Simulation summary

At the PBE0-D3(BJ)//ωB97X-D3(BJ) level, the gas-phase dissociation SiPhCl2 → SiCl2 + Ph (remark: not checked against measurements) shows a bond cleavage energy at 0 K of 2.58 eV.
According to PBE0-D3(BJ)//ωB97X-D3(BJ), gas-phase MoCl2 fragmenting into MoCl and atomic chlorine (remark: not checked against measurements) has a bond cleavage energy at 0 K of 3.90 eV.
According to B2GP-PLYP-D3(BJ)//ωB97X-D3(BJ), the gas-phase dissociation AlCl2(NHMe) → AlCl2 + NHMe (remark: not checked against measurements) has a bond cleavage energy at 0 K of 4.25 eV.
According to ωB97M-V//ωB97X-D3(BJ), the gas-phase dissociation MoO2Cl2(SMe2) → MoO2Cl2 + Me2S (remark: not checked against measurements) has a bond cleavage energy at 0 K of 0.55 eV.
At the PBE0-D3(BJ)//ωB97X-D3(BJ) level, the gas-phase dissociation Rh(EtCp)(cod) → Rh(EtCp) + cod (cod: 1,5-cyclooctadiene) (remark: not checked against measurements) shows a bond cleavage energy at 0 K of 3.69 eV.
According to PBE0-D3(BJ)//ωB97X-D3(BJ), the gas-phase dissociation GaMe2(OtBu) → GaMe2 + OtBu (remark: not checked against measurements) has a bond cleavage energy at 0 K of 3.93 eV.
According to ωB97M-V//ωB97X-D3(BJ), the gas-phase dissociation SnH3(SiMe3) → SnH3 + SiMe3 (remark: not checked against measurements) has a bond cleavage energy at 0 K of 2.99 eV.
At the PBE0-D3(BJ)//ωB97X-D3(BJ) level, the gas-phase dissociation RhF2Cl → RhF2 + Cl (remark: not checked against measurements) shows a bond cleavage energy at 0 K of 2.09 eV.
According to r2SCAN-D4//ωB97X-D3(BJ), the reaction AlF3(CO)(g) → AlF3(g) + CO(g) (remark: not checked against measurements) has a bond cleavage energy at 0 K of 0.67 eV.
At the r2SCAN-D4//ωB97X-D3(BJ) level, the gas-phase atomization of GaO to Ga + O (remark: not checked against measurements) shows a bond cleavage energy at 0 K of 4.36 eV.
According to CCSD(T)//ωB97X-D3(BJ), the gas-phase dissociation InH(NH3) → InH + NH3 (remark: not checked against measurements) has a bond cleavage energy at 0 K of 0.34 eV.
According to ωB97M-V//ωB97X-D3(BJ), the gas-phase dissociation W(CO)4(NCMe) → W(CO)3(NCMe) + CO (NCMe: acetonitrile) (remark: not checked against measurements) has a bond cleavage energy at 0 K of 1.75 eV.
At the r2SCAN-D4//ωB97X-D3(BJ) level, the gas-phase dissociation AlMe(SiMe3) → Al(SiMe3) + CH3 (remark: not checked against measurements) shows a bond cleavage energy at 0 K of 2.36 eV.
At the B2GP-PLYP-D3(BJ)//ωB97X-D3(BJ) level, the gas-phase dissociation Rh(EtCp)(C2H4)2 → Rh(EtCp)(C2H4) + C2H4 (remark: not checked against measurements) shows a bond cleavage energy at 0 K of 1.83 eV.
At the PBE0-D3(BJ)//ωB97X-D3(BJ) level, the gas-phase dissociation Fe(dmbd)(CO)2 → Fe(CO)2 + dmbd (dmbd: 2,3-dimethylbutadiene) (remark: not checked against measurements; a ground state's spin is unsure) shows a bond cleavage energy at 0 K of 2.06 eV.
At the CCSD(T)//ωB97X-D3(BJ) level, the gas-phase dissociation SiMe(OEt)2 → SiMe(OEt) + OEt (remark: not checked against measurements; a structure keeps a stray imaginary mode) shows a bond cleavage energy at 0 K of 3.35 eV.